First-principles data

compound	symmetry	system	functional	remark	result
Cu2InAlSe2S2	P1	-	r2SCAN meta-GGA	signs depend on the cell's orientation	ionic contribution to the Pockels coefficient r$_{41}$ 1.12 pm/V; ionic contribution to the Pockels coefficient r$_{52}$ 1.12 pm/V; ionic contribution to the Pockels coefficient r$_{63}$ 1.10 pm/V; ionic contribution to the Pockels coefficient r$_{51}$ 0.12 pm/V; ionic contribution to the Pockels coefficient r$_{11}$ -0.05 pm/V; ionic contribution to the Pockels coefficient r$_{13}$ 0.18 pm/V
monoclinic HfSeS	P2$_1$/m, No. 11	at 600 K	r²SCAN+rVV10	-	phononic part of the thermal conductivity for heat flow along the crystallographic a axis 5.8 W/(m K); b-axis lattice thermal conductivity 6.0 W/(m K); κ$_{lat}$ (c axis) 0.98 W/(m K)
O3-type KCrO$_2$	-	-	r²SCAN+U	-	K-projected mean phonon frequency 179 cm^-1; Cr-projected mean phonon frequency 305 cm^-1; O-projected mean phonon frequency 443 cm^-1
monoclinic Lu$_2$Mo$_4$O$_{15}$	P2$_1$/c, No. 14	-	r2SCAN meta-GGA	-	frequency ω of the strongest infrared-active mode 846 cm^-1; integrated intensity of the strongest infrared absorption band 2548 km/mol; sum of IR intensities 17950 km/mol; highest polar LO phonon frequency 1000 cm^-1
Ba3MgTa2O9	P-3m1	-	r2SCAN meta-GGA	-	percentage lattice strain Δa/a at 1% volume dilatation 0.34; % change in c per 1% change in cell volume 0.33
YMgScS4	Imma	at 600 K	r2SCAN meta-GGA	-	lattice contribution to the thermal conductivity 4.0 W/(m K); κ$_{lat}$ without phonon-isotope scattering 4.0 W/(m K); κ$_{lat}$ (grain size 100 nm) 2.6 W/(m K); lattice thermal diffusivity 2.3 mm²/s; C$_V$ per unit volume 1.74 MJ/(m³ K); anharmonic phonon linewidth as a percentage of phonon frequency (weighted by heat capacity) 2.6
orthorhombic Mg$_2$CdTeSe$_2$	Cmc2$_1$, No. 36	-	r²SCAN+rVV10	-	formation energy -1.10 eV per atom
tetragonal NiCo$_2$F$_6$	P4$_2$/mnm, No. 136	-	r²SCAN+U	without LO-TO splitting	maximum zone-center phonon frequency (no LO-TO splitting) 523 cm^-1
orthorhombic ordered InAs$_{0.75}$P$_{0.25}$	Pmm2, No. 25	at 600 K	r²SCAN+rVV10	-	median mean free path of heat-carrying phonons 290 nm; median speed of heat-carrying phonons 2.3 km/s; median relaxation time of heat-carrying phonons 120 ps
rhombohedral Li$_8$PtO$_6$	R-3, No. 148	-	r2SCAN meta-GGA	-	highest polar LO phonon frequency 770 cm^-1
orthorhombic ordered Hg$_{0.25}$Zn$_{0.75}$Te	Pmn2$_1$, No. 31	-	r²SCAN+rVV10 and r²SCAN	-	second-order elastic constant C$_{44}$ 17.5 GPa; second-order elastic constant C$_{55}$ 17.4 GPa; second-order elastic constant C$_{66}$ 20.3 GPa
LaIr3Ge2	P6/mmm	-	r2SCAN meta-GGA	-	percentage lattice strain Δa/a at 1% volume dilatation 0.38; % change in c per 1% change in cell volume 0.24